DFT results

Compound	Space group	System	Functional	Remark	Result
MgYIr4	F-43m	neutral yttrium antisite on the iridium site (YIr), 24-atom cell	r2SCAN+SOC	-	DOS within ~0.4 eV of E_F 0.699 states/eV per atom
ordered ScRh2In0.5Al0.5	P4/mmm	-	r2SCAN	-	cell volume per atom 15.6 Å3/atom
NbSi	P2_13	(001) facet, 7.5 Å film	optB88-vdW	-	DOS within ~0.2 eV of E_F 0.610 states/eV per atom
Ca2Zn3Ge	Pmc2_1	(110) facet, 7.6 Å film	r2SCAN+SOC	-	computed E_gap 0.00 eV
Fe2CoB2	P4/mbm	(101) facet, 5.0 Å film	r2SCAN	-	magnetization M 1.35 μ_B/atom
SrAl	C2/m	-	v2-sregTM	-	DOS within ~0.4 eV of E_F 0.702 states/eV per atom
CdZn5Se3Te3	Cm	selenium-site phosphorus (PSe) (site 2 of 3), 1 in 9	r2SCAN	-	computed maximum gap around the Fermi energy 1.525 eV; computed energy gap between occupied and unoccupied states 0.000 eV
Nb4AsP3	Pmm2	Mo substituting for Nb (site 1 of 6), 1 in 16	LDA	-	computed energy gap between occupied and unoccupied states 0.000 eV
ordered Hf0.5Zr1.5Pt2GaBi	C2	-	HSE06	-	CBM effective mass 0.69 m0
BaSb	P-1	-	r2SCAN	-	lattice parameter along the a axis 4.876 Å; b-axis lattice constant 5.324 Å; length of lattice vector c 6.769 Å; ρ 5.334 g/cm^3; mean nearest-neighbour (NN) spacing 3.196 Å; average distance between each Sb atom and its closest neighbour 2.882 Å
Hf3Cr3As2P	P-6	-	r2SCAN	-	cell volume per atom 15.0 Å3/atom
CoNiCu2	R3m	(11-20) facet, 7.4 Å film	HSE06	-	computed E_gap 0.00 eV
ScTl2BiS4	P2/m	neutral hydrogen interstitial defect (H_i), 32-atom cell, from the pure elements	revTPSS	doubtful: it includes the strain energy of another functional's geometry	formation energy E_f 1.63 eV
KAuCl2	C2/m	-	r2SCAN	-	cell volume per atom 37.5 Å3/atom
Na3Mn2SbO6	C2/m	neutral antimony vacancy (VSb), 48-atom cell	HSE06	-	average nearest-neighbor outward relaxation at the defect site 0.316 Å; largest displacement of a host atom 0.514 Å
Y2Pt4NiAl3	P-4m2	-	HSEsol	-	DOS within ~0.4 eV of E_F 0.410 states/eV per atom
TiV2MoN4	P3m1	neutral nitrogen vacancy (Vac_N) (next to 3 Mo and 3 V), 32-atom cell, from the pure elements	r2SCAN	-	formation energy E_f 2.85 eV
Mg5Au3	I4/mcm	-	PBEsol	-	DOS within ~0.4 eV of E_F 0.270 states/eV per atom
C1b NiMnSb	-	nickel-site copper (CuNi), 1 in 8	PBEsol	-	ΔE_sub 0.89 eV
tetragonal copper chromite	I4_1/amd	copper-site silver (AgCu), 1 in 4	AM05	-	DOS within ~0.4 eV of E_F 0.531 states/eV per atom; spin polarization near E_F 98.06 %; total magnetization of the cell 20 μB; maximum local spin moment 2.563 μB
Cs5CuAs2	R-3m	Ba substituting for Cs (14-fold site), 1 in 20	r2SCAN	-	computed maximum gap around the Fermi energy 0.436 eV; computed energy gap between occupied and unoccupied states 0.299 eV
Ca2Rh3Zn	R-3m	neutral rhodium antisite on the zinc site (RhZn), 24-atom cell, from the pure elements	optB88-vdW	doubtful: it includes the strain energy of another functional's geometry	formation energy E_f 0.12 eV
TaW5	C2/m	-	optPBE-vdW	-	computed E_gap 0.00 eV
Hf6Fe2CoN6	Fmmm	-	PET-OMat-S (machine-learned potential)	-	modulus of rigidity (Hill average) 138.0 GPa; isotropic Young's modulus in the Voigt–Reuss–Hill (VRH) scheme 347.6 GPa; max. Γ phonon freq. (computed cell) 608.5 1/cm; ΔE_mix vs. I4/mmm Hf2CoN2 and I4/mmm Hf2FeN2 1.830 meV/atom; Poisson's ratio (Hill) 0.259; polycrystalline longitudinal sound velocity 5.827 km s⁻¹
Th2NBiO	I-4m2	-	r2SCAN	-	directional harmonic mean hole mass ⟨1/m_h*⟩⁻¹ 0.285 m0
CuHgO2	C2/m	(010) surface, 7.5 Å film	HSE06	doubtful	computed E_gap 0.44 eV
RbFe2Te3	Cmcm	neutral iron vacancy (VFe), 24-atom cell	PBEsol+DMFT	-	largest long-lived d-shell local moment in the paramagnetic state 1.930 μB; max. d-shell μ_inst 2.417 μB
Ca2Al3Si4	P21	La substituting for Ca (site 1 of 2), 1 in 8	PBEsol	-	DOS within ~0.4 eV of E_F 0.399 states/eV per atom
Na4H4Cl5F3	Cm	-	HSE06	-	ΔE_mix vs. Pnnm NaHF2 and Pnnm NaHCl2 13.93 meV/atom
Sb2TeSeBr2	Pm	-	LDA	-	ΔE_mix vs. P3m1 SbTeBr and P3m1 SbSeBr 4.676 meV/atom
Mg7Au2In	I4/mmm	neutral indium vacancy (VIn), 50-atom cell	r2SCAN	-	average nearest-neighbor outward relaxation at the defect site -0.009 Å; largest displacement of a host atom 0.063 Å
HfTaFe4	F-43m	neutral tantalum antisite on the iron site (TaFe), 24-atom cell, from the pure elements	mBEEF	doubtful: it includes the strain energy of another functional's geometry	formation energy E_f 0.55 eV